1. Cl6 Rb1 W1 (space group C2/c, monoclinic): HSE06 hybrid DFT calculated band gap 1.32 eV